adsorbed trisilylamine on the clean GaN(10-10) surface, coverage 1.01 × 10¹⁴ cm⁻², molecular state by r²SCAN+rVV10 (remark: at best metastable, as a reacted form is lower in r2SCAN+rVV10) -> length of the shortest adsorbate-to-surface H-Ga bond 1.95 Å, largest Δr(Si–H) upon adsorption 0.033 Å